At the GGA-PBEsol level, Sc<sub>4</sub>FeRu<sub>3</sub>In<sub>4</sub> (Imm2) shows a ScRuIn–ScFeIn mixing energy (I4mm endmembers as reference) of 3.704 meV per atom.